formula & case & method & remark & quadrupole coupling C_Q of ¹⁷O [MHz] & field-gradient asymmetry η \\
\hline
amorphous InGaZnO4 (cooled at 270 K/ps) & O atom (bonded to 1 In, 1 Ga and 2 Zn; 3.36 Å from the defect) at an O vacancy (charge +2; the missing O was bonded to 2 In and 1 Zn; nearest metals Zn at 2.0 Å, In at 2.5 Å, In at 2.6 Å, Zn at 2.8 Å and Zn at 3.0 Å) & r2SCAN & such values missed their lab check; a learned potential made the glass; includes a lasting rearrangement of the glass & 4.97 & 0.31 \\